DFT results

Calculations on Ti2NbGe2 (space group P4/mbm, No. 127) with HSEsol yield a computed E_g of 0.0 eV.

Calculations on HfZrMoS6 (space group P312) with MN12-SX yield a computed E_g of 0.0 eV.

With PBEsol+DMFT, we obtain for CaV2Ga4 (space group I4/mmm) a computed E_g of 0.0 eV.

With LC-ωPBE, we obtain for Al3GaTe2Se2 (space group Cm, No. 8) a computed E_g of 6.0 eV.

With r2SCAN+rVV10, we obtain for a 2D sheet of IrNiSe4 (space group C2/m, No. 12) (3 layers) a computed E_g of 0.0 eV.

With r2SCAN+D3(BJ), we obtain for BaSrRhO3(100) surface (space group C2/m, No. 12) (19.6 Å film) a computed E_g of 0.0 eV.

With HSE06, we obtain for SrLaIr2Ga2(11-20) surface (space group P-3m1, No. 164) (6.4 Å film) a computed E_g of 0.0 eV.

Calculations on Sr3Pt4Ge2 (space group C2/m, No. 12) with HSE06 yield a computed E_g of 0.0 eV.

With HSE06, we obtain for LiCu2TaSeS3 (space group Cm, No. 8) a computed E_g of 2.8 eV.

Calculations on Cs2ThH2S4(110) surface (space group P-1, No. 2) (13.1 Å film) with HSE06 yield a computed E_g of 3.6 eV.

With LDA, we obtain for Hf3In4(110) surface (space group P4/mbm, No. 127) (14.3 Å film) a computed E_g of 0.0 eV.

With HSE06, we obtain for CdZn4S2Te3(11-20) surface (space group R3m, No. 160) (4.2 Å film) a computed E_g of 3.3 eV.

Calculations on Cd3Zn2S2Se3(11-20) surface (space group R3m, No. 160) (8.2 Å film) with HSEsol yield a computed E_g of 2.5 eV.

Calculations on full-Heusler MnFe2Ge(110) surface (4.0 Å film) with r²SCAN yield a computed E_g of 0.0 eV.

Calculations on Pt2Pd7(11-20) surface (space group P-31m, No. 162) (7.1 Å film) with HSE06 yield a computed E_g of 0.0 eV.

With HSE06, we obtain for ordered CdS0.8Se0.2(100) surface (space group I-4, No. 82) (13.9 Å film) a computed E_g of 1.7 eV.

Calculations on a (001) slab of CmAs (about 12 Å thick) with TM yield a computed E_g of 0.0 eV.

With GGA-PBEsol, we obtain for MgYRh4Sb2(11-20) surface (space group R-3m, No. 166) (6.7 Å film) a computed E_g of 0.0 eV.

With HSE06, we obtain for Nb2WTiC4(11-20) surface (space group R3m, No. 160) (4.6 Å film) a computed E_g of 0.0 eV.

Calculations on TiFe3Al2 (space group P4/mmm, No. 123) with r²SCAN yield a computed E_g of 0.0 eV.

Calculations on ordered CdS0.2Te0.8(100) surface (space group I-4m2, No. 119) (6.8 Å film) with HSE12s yield a computed E_g of 2.0 eV.

Calculations on CaCuBi (space group P6_3mc, No. 186) with HSE12+SOC yield a computed E_g of 0.0 eV.

With HSEsol, we obtain for Y3Sc2 (space group R-3m) a computed E_g of 0.0 eV.

With TM, we obtain for NaBH3(100) surface (space group P-1, No. 2) (14.3 Å film) (remark: doubtful: a missing or small moment may come from starting with too little spin, or none) a computed E_g of 0.0 eV.